Computed values

## Pt$_2$PdNiSi$_4$ (space group #6)
DFT (PBE) results
volume per atom: 14.5 Å³ per atom

## Ag$_3$CuIn$_8$ (space group #21)
MACE-MPA-0 (machine-learned potential) results
volume per atom: 22.5 Å³ per atom